Simulation summary

Compound & Space group & System & Functional & Remark & Result & lab value \\
\hline
LiScO2 & R-3m & - & TASK & - & orientationally averaged effective hole mass (harmonic average) 1.245 mₑ & - \\
ZnGe2O5 & P-1 & - & AK13 & - & orientationally averaged effective hole mass (harmonic average) 3.007 mₑ & - \\
Ag1 Au1 La2 O4 & P$\bar{1}$, No. 2 & +2% uniaxial strain along [010], other dimensions held & GGA-PBEsol & doubtful & orientationally averaged effective hole mass (harmonic average) 0.762 mₑ & - \\
Ag3 F7 Ge1 & R3m, No. 160 & +1.5% uniaxial strain along [11-20] & r²SCAN & doubtful & orientationally averaged effective hole mass (harmonic average) 6.965 mₑ & - \\
MgSbS2I & C2/m & - & PBEsol+D3 & - & orientationally averaged effective hole mass (harmonic average) 0.660 mₑ & - \\
Hf1 N2 Pb1 & P4/nmm, No. 129 & on the lattice of BaHfN2 & HLE17 & - & orientationally averaged effective hole mass (harmonic average) 0.456 mₑ & - \\
MoSSe & Pm & - & GFN1-xTB (tight binding) & doubtful: it relaxed to a cell whose proportions differ from the given one's by over 8% & orientationally averaged effective hole mass (harmonic average) 1.294 mₑ & - \\
CH$_{3}$Cl$_{3}$Sn & Pnma, No. 62 & +2.4% shear strain between [001] and [010] & r2SCAN+D3(BJ) & doubtful & orientationally averaged effective hole mass (harmonic average) 1.427 mₑ & - \\
Cl2 Hg1 O2 Pb1 Sr1 & Cm, No. 8 & - & AM05 & - & orientationally averaged effective hole mass (harmonic average) 2.173 mₑ & - \\
Ga1 Mg2 O6 V1 & R3, No. 146 & on the lattice of Mg2InVO6 & GGA-PBEsol & - & orientationally averaged effective hole mass (harmonic average) 1.427 mₑ & - \\
Cd4 S3 Te1 & Pm, No. 6 & - & r²SCAN & - & orientationally averaged effective hole mass (harmonic average) 0.337 mₑ; G$_{Hill}$ 15.72 GPa; VRH Young's modulus 42.96 GPa; Voigt-Reuss-Hill Poisson ratio ν$_{VRH}$ 0.366; speed of sound (longitudinal, polycrystalline) 3.836 km s⁻¹ & - \\
C$_{7}$H$_{5}$P & Pc, No. 7 & +1% uniaxial strain along [010] & r2SCAN+D3(BJ) & doubtful & orientationally averaged effective hole mass (harmonic average) 2.478 mₑ & - \\
C$_{4}$H$_{8}$N$_{2}$S$_{2}$ & C2/c, No. 15 & at 6 GPa & rVV10 & - & orientationally averaged effective hole mass (harmonic average) 1.986 mₑ & - \\
Br4 Na2 Zn1 & Cmmm, No. 65 & +1% biaxial strain in the (001) plane & GGA-PBEsol & doubtful & orientationally averaged effective hole mass (harmonic average) 1.116 mₑ & - \\
Al2 Se1 Sn1 & I$\bar{4}$2d, No. 122 & - & LAK & doubtful & orientationally averaged effective hole mass (harmonic average) 0.397 mₑ & - \\
chalcopyrite MgSiP2 & I-42d & +1% uniaxial strain along [100] & GGA-PBEsol & - & orientationally averaged effective hole mass (harmonic average) 0.337 mₑ; median photon energy of the optical transitions 4.367 eV; energy difference ΔE with respect to the unstrained lattice 0.444 meV atom⁻¹; applied uniaxial stress (σ > 0 for tension) 0.704 GPa & - \\
As2 K1 Mg4 P1 & P4/mmm, No. 123 & - & LDA & - & orientationally averaged effective hole mass (harmonic average) 0.632 mₑ & - \\
HfZrPt2AlBi & I-4 & +2% uniaxial strain along [001] & r²SCAN & - & orientationally averaged effective hole mass (harmonic average) 0.514 mₑ; energy difference ΔE with respect to the unstrained lattice 3.729 meV atom⁻¹; applied uniaxial stress (σ > 0 for tension) 2.802 GPa & - \\
C4 O2 Se4 & P2$_{1}$/c, No. 14 & - & HSE06+D3 & doubtful & orientationally averaged effective hole mass (harmonic average) 3.597 mₑ & - \\
wurtzite CdS & - & +2% biaxial strain in the (10-10) plane, other dimensions held & rSCAN & - & orientationally averaged effective hole mass (harmonic average) 0.387 mₑ & unstrained CdS (P63mc): hole mass 0.8 m_e (300 K) \\
Mg2 S2 Sn1 Te1 & P3m1, No. 156 & - & LDA & - & orientationally averaged effective hole mass (harmonic average) 0.436 mₑ & - \\
Cu2CdGeSeS3 & P1 & - & GGA-PBEsol & doubtful: the gap is so narrow that the bands may be inverted & orientationally averaged effective hole mass (harmonic average) 0.400 mₑ & - \\
Ag1 Se1 Te1 Y1 & R$\bar{3}$m, No. 166 & on the lattice of LaAgSeTe & GAM & - & orientationally averaged effective hole mass (harmonic average) 0.771 mₑ & - \\
C$_{7}$H$_{8}$S & P2$_{1}$, No. 4 & +2.4% biaxial strain in the (010) plane & EV93 & - & orientationally averaged effective hole mass (harmonic average) 5.787 mₑ & - \\